r²SCAN+rVV10 run on unsupported 2-cation-layer Hf₀.₅Zr₀.₅O₂ (110) slab cleaved from the tetragonal P42/nmc phase, indexing cell: 3.6 × 3.6 × 5.2 Å, cation order: alternating Hf/Zr planes, H₂O coverage: 2 per 26 Å² cell on each face (remark: this method missed its lab check; the bare film was held to its symmetry) finished: energy change from the bare film (per H2O taken up, negative if favorable) = -2.857 eV